The point defect C_P (site 2 of 2) in ordered AlP0.75As0.25 [P-4m2, tetragonal] ((001)-oriented, in-plane biaxial strain of +1.5%, 1 of 12 sites doped) was studied in BLYP (remark: doubtful: it includes the strain energy of another functional's geometry), where its substitutional energy equals 2.70 eV. The point defect Sn_Ga in Ga1 In1 O4 Zn1 [R3m, rhombohedral] (1 out of 4) was studied in AM05 (remark: doubtful: it includes the strain energy of another functional's geometry), where its substitutional energy equals 2.16 eV.